Compound, Symmetry, Functional, Result
FrAlN4H8, "P4/n, tetragonal", hybrid DFT (HSE06), theoretical bandgap energy 4.6 eV
CuFe5P6O24, "R3, rhombohedral", r²SCAN+U, conduction-band effective mass 13.00 m0